crystal  symmetry  case  observed  method  remark  result
Cu$_{2}$GaAlSeS$_{3}$  P1  -  -  strained cells' stresses (r2SCAN)  -  longitudinal elastic constant supplied to AMSET 133 GPa
SbAs$_{3}$Se$_{6}$  P2$_{1}$/m  -  -  r2SCAN's bands fitted to HSE06's (with spin-orbit coupling)  -  energy gap E$_{g}$ of the band structure used, at the HSE06+SOC level 0.91 eV
SrLa$_{3}$Te$_{4}$  R-3m  -  -  r2SCAN+rVV10  -  ΔE$_{f}$ -1.88 eV per atom
Hf$_{2}$Mn$_{3}$Ni  R-3m  -  -  r²SCAN  -  shear modulus G 92 GPa; Young's modulus 218 GPa
Nb2B3  Cmcm  (170) surface  -  r²SCAN  -  specific surface energy 2.67 J/m^2
ordered Sc$_{0.5}$In$_{0.5}$N  Pmc2$_{1}$  -  -  r²SCAN  -  compression modulus 142 GPa
TaBe  Cmcm  -  -  r2SCAN, from the Fermi surface  -  average unscreened plasma frequency 5.26 eV
Y$_{3}$GaS$_{6}$  Cmc2$_{1}$  -  -  r²SCAN  -  total magnetic moment per atom 0.00 μB/atom
corundum-type Ga$_{2}$O$_{3}$  -  -  density = 6.4762 g/cm³ (α (corundum), 297 K, X-ray density); Ga2O3 (C2/m): cohesive energy = 4.94 eV per atom (heats of formation)  r²SCAN  -  density ρ 6.46 g/cm³; decomposition energy ΔE$_{d}$ (compound minus competing phases) 18 meV per atom; E$_{coh}$ 4.91 eV per atom
K$_{2}$Mg$_{2}$Si$_{2}$O$_{7}$  P-31m  -  -  HSE06  -  computed band gap 7.06 eV
NaCa₃MgFeSi₄O₁₄  P1, triclinic  -  -  r2SCAN+U  the magnetic order is undecided  total magnetic moment per atom 0.21 μB/atom
ThIr$_{2}$Si$_{2}$  P4/nmm  -  -  r²SCAN  -  shear modulus G 92 GPa; Young's modulus 241 GPa
Cu2In2Te3S  C2  -  -  r2SCAN+rVV10  -  computed smallest valence-to-conduction band separation at the same k-point 0.41 eV
Ti$_{8}$CN$_{3}$  Cmmm  -  -  r²SCAN  -  ΔE$_{f}$ -1.29 eV per atom
HfBe$_{2}$  P6/mmm  wavelength: 555, thickness: 200  -  PBEsol, from the optical spectrum  -  intraband plasma energy ħω_p 5.20 eV
La$_{2}$ZnNiO$_{6}$  P2$_{1}$/c  -  -  r2SCAN+U  -  average volume per atom 11.5 Å³/atom